Simulation summary

Q: What does r2SCAN+rVV10 give for an unsupported 8-cation-layer HfO2 (112) slab cleaved from the tetragonal P42/nmc phase (indices for (a, b, c) = (3.6, 3.6, 5.2) Å, 3 HF(ads) per 36 Å² on each side) (remark: not checked against measurements; the bare film is only metastable; it may have no barrier to the lower form; sensitive to the arrangement of H; only metastable)?
A: The ionization energy shift with respect to the bare film (referenced to the bulk band edge, average of both faces) is 1.66 eV.